adsorbed Pt monomer on compressively strained Cu(100) (1.5%, biaxial)
functional: transition-state theory on PBEsol with r2SCAN+rVV10's prefactor
remark: not checked against measurements; the prefactor is assumed, and may be tenfold off
rate per path of exchange with a surface atom (25 °C): 9.4e-05 s⁻¹
rate per path of exchange with a surface atom (100 °C): 0.19 s⁻¹
rate per path of exchange with a surface atom (250 °C): 1100 s⁻¹
rate per path of exchange with a surface atom (400 °C): 130000 s⁻¹